According to DFT-LDA, alpha′-Ag3In (Pm-3m) (remark: without LO-TO splitting) has a highest phonon wavenumber at q = 0 (without LO–TO splitting) of 165 cm^-1.
At the r2SCAN meta-GGA level, In₃GaP₂Sb₂ (C2, #5) (biaxially strained by +3% in the (100) plane, cell otherwise fixed) (remark: without LO-TO splitting) shows a highest phonon wavenumber at q = 0 (without LO–TO splitting) of 301 cm^-1.